First-principles data

With LAK ΔSCF on r²SCAN geometries, we obtain for an In atom (with a share of the trapped electrons; neighbours O at 2.16, 2.17, 2.32 and 2.39 Å; nearest metal Ga at 2.64 Å; 2.59 Å from the defect) at an O vacancy holding one H (charge -1; as H on metal; the missing O was bonded to 2 Ga and 1 Zn; nearest metals Ga at 2.0 Å, Ga at 2.2 Å, In at 2.6 Å, Zn at 2.6 Å and Ga at 3.3 Å) in amorphous InGaZnO4 of low density (5.24 g/cm³) (remark: not checked against measurements; a learned potential made the glass; it may ionize in a larger cell; metals trap two of the electrons, and in HSE06 such forms are almost never as stable as charge +1; without the cell's charged background, about 0.2 eV higher per unit of positive charge) a core-level In 3d binding-energy shift (relative to its element's mean in the defect-free film) of -0.34 eV.
Calculations on a random atom in amorphous In-Ga-Zn oxide (In:Ga:Zn = 3:1:1) (defect-free) with HSE06 ΔSCF on r²SCAN geometries (remark: not checked against measurements; a learned potential made the glass) yield a core-level In 3d binding-energy shift (relative to its element's mean in the defect-free film, mean over 8 sites) of 0.00 eV, a core-level In 3d binding-energy shift (relative to its element's mean in the defect-free film, lowest of 8 sites) of -0.37 eV, a core-level In 3d binding-energy shift (relative to its element's mean in the defect-free film, highest of 8 sites) of 0.46 eV, a scatter (1σ) of the core-level In 3d binding-energy shift (over 8 sites) of 0.30 eV, a core-level In 3d binding-energy shift (relative to its element's mean in the defect-free film, mean over the 4 sites where it's bonded to 5 O) of 0.16 eV and a core-level In 3d binding-energy shift (relative to its element's mean in the defect-free film, mean over the 4 sites where it's bonded to 6 O) of -0.15 eV.
Calculations on an In atom (with a share of the trapped electrons; neighbours O at 2.16, 2.22, 2.25, 2.27 and 2.61 Å; nearest metal In at 2.73 Å; 5.83 Å from the defect) at an O vacancy holding one H (charge -1; as H on metal; the missing O was bonded to 3 In and 1 Zn; nearest metals Zn at 1.6 Å, In at 2.1 Å, In at 2.2 Å, In at 3.6 Å and In at 3.7 Å) in amorphous phase of In-Ga-Zn-O with 4:1:1 cation stoichiometry with LAK ΔSCF on r²SCAN geometries (remark: not checked against measurements; a learned potential made the glass; it may ionize in a larger cell; metals trap two of the electrons, and in HSE06 such forms are almost never as stable as charge +1; includes a lasting rearrangement of the glass; without the cell's charged background, about 0.2 eV higher per unit of positive charge) yield a core-level In 3d binding-energy shift (relative to its element's mean in the defect-free film) of -0.17 eV.
Calculations on an In atom (neighbours O at 2.19, 2.20, 2.24, 2.24 and 2.24 Å; H at 1.85 Å; nearest metal In at 3.28 Å; 1.85 Å from the defect) at interstitial H (charge -1; as H on metal; nearest metals In at 1.9 Å, In at 2.3 Å, In at 2.9 Å, Ga at 3.1 Å and Ga at 3.4 Å) in amorphous phase of In-Ga-Zn-O with 10:1:1 cation stoichiometry with LAK ΔSCF on r²SCAN geometries (remark: not checked against measurements; a learned potential made the glass; usually not the lowest form at this charge; without the cell's charged background, about 0.2 eV higher per unit of positive charge) yield a core-level In 3d binding-energy shift (relative to its element's mean in the defect-free film) of -0.04 eV.
With HSE06 ΔSCF on r²SCAN geometries, we obtain for an In atom (with a share of the trapped electrons; neighbours O at 2.10, 2.13 and 2.23 Å; nearest metal Zn at 2.61 Å; 4.19 Å from the defect) at an O vacancy holding one H (charge -1; as H on metal; the missing O was bonded to 3 In and 1 Zn; nearest metals In at 2.2 Å, In at 2.2 Å, Zn at 2.3 Å, In at 2.3 Å and Ga at 3.2 Å) in amorphous phase of In-Ga-Zn-O with 4:2:3 cation stoichiometry (remark: not checked against measurements; a learned potential made the glass; it may ionize in a larger cell; metals trap two of the electrons, and in HSE06 such forms are almost never as stable as charge +1; without the cell's charged background, about 0.2 eV higher per unit of positive charge) a core-level In 3d binding-energy shift (relative to its element's mean in the defect-free film) of -0.87 eV.
Calculations on an In atom (with a share of the trapped electrons; neighbours O at 2.03, 2.23, 2.25, 2.25 and 2.30 Å; nearest metal Zn at 2.79 Å; 2.03 Å from the defect) at an O vacancy (charge 0; the missing O was bonded to 3 In and 1 Zn; nearest metals Zn at 1.6 Å, In at 2.0 Å, In at 2.2 Å, In at 2.4 Å and In at 3.6 Å) in amorphous phase of In-Ga-Zn-O with 5:1:3 cation stoichiometry with HSE06 ΔSCF on r²SCAN geometries (remark: not checked against measurements; a learned potential made the glass; it may ionize in a larger cell) yield a core-level In 3d binding-energy shift (relative to its element's mean in the defect-free film) of -0.79 eV.
With HSE06 ΔSCF on r²SCAN geometries, we obtain for an In atom (with a share of the trapped electrons; neighbours O at 2.13, 2.15 and 2.25 Å; nearest metal Zn at 2.82 Å; 5.15 Å from the defect) at an O vacancy holding one H (charge -1; as H on metal; the missing O was bonded to 2 In and 1 Zn; nearest metals In at 1.9 Å, Zn at 2.1 Å, In at 2.2 Å, In at 3.2 Å and Zn at 3.6 Å) in amorphous In-Zn oxide (In:Zn = 1:1) (remark: not checked against measurements; a learned potential made the glass; the structure isn't a minimum in HSE06; it may ionize in a larger cell; metals trap two of the electrons, and in HSE06 such forms are almost never as stable as charge +1; without the cell's charged background, about 0.2 eV higher per unit of positive charge) a core-level In 3d binding-energy shift (relative to its element's mean in the defect-free film) of -0.63 eV.